DFT results

At the SCAN level, SnSiGe3 (C2/m) (remark: doubtful: it includes the strain energy of another functional's geometry) shows an E_mix (ref. SnSi4 and SnGe4, both C2/m) of 3.412 meV atom⁻¹.